* Ca2MnFeO5 [Pnma]: r2SCAN+U+rVV10 fit to orders magnon bandwidth by the fit to orders 78 meV, Curie-Weiss temperature by the fit to orders -574 K, magnon speed by the fit to orders 25.7 km/s
* Cr1 F6 K1 Ni1 [P4mm]: r2SCAN+U fit to orders magnon bandwidth by the fit to orders 47 meV, Curie-Weiss temperature by the fit to orders -51 K, magnon speed by the fit to orders 8.3 km/s, mean-field Néel temperature by the fit to orders 156 K